{"formula": "hydroxylated anatase TiO₂ (001) surface, 4.7 terminal OH nm⁻²", "case": "etch step *Ti + *OH + HF(g) + HF(g) → *Ti-F + HF(g) + H2O(g) (HF turning OH into H2O, with a second HF as the proton's relay), 1.28 nm² cell", "xc": "r2SCAN+rVV10", "r(Ti-F) at the TS, bond formed [angstrom]": 2.38, "r(F-H) at the TS, bond formed [angstrom]": 1.55, "r(O-H) at the TS, bond formed [angstrom]": 1.19, "F-H distance at the transition state, a bond that the reaction breaks, shorter of two [angstrom]": 0.97, "F–H distance at the saddle point, longer of two bonds broken by the reaction [angstrom]": 1.14, "interatomic O-Ti distance in the activated complex (bond cleaved by the reaction) [angstrom]": 1.86}
{"formula": "α-cristobalite SiO₂(101) surface with 4.9 single silanols/nm²", "case": "etch step (*O)3Ti(OH) + HF(g) → (*O)3TiF + H2O(g) (HF replacing OH; Ti in place of the reacting Si atom), 1.63 nm² cell", "xc": "r2SCAN+rVV10", "remark": "the saddle covers only a later part of the step", "Ti-F distance at the transition state (a bond that the reaction forms) [Å]": 1.79, "O-H distance at the transition state (a bond that the reaction forms) [Å]": 0.96, "fluorine–hydrogen separation in the transition state for the bond that breaks [angstrom]": 1.90, "titanium–oxygen separation in the transition state for the bond that breaks [angstrom]": 3.03}